When tetragonal Mg4SnGe (P4/mmm, No. 123) is calculated with SCAN, the enthalpy of mixing ΔH_mix from the Fm-3m end members Mg2Ge and Mg2Sn is 18.39 meV atom⁻¹.